| Crystal | Symmetry | System | Method | Cleavage energy [J/m2] |
|---|---|---|---|---|
| ZrTiTe₄ | P2/m | two-dimensional crystal, 1 layer | LDA | 0.42 |
| beta-gallium selenide | - | two-dimensional crystal, 3 layers | PBE+D3(BJ) | 0.30 |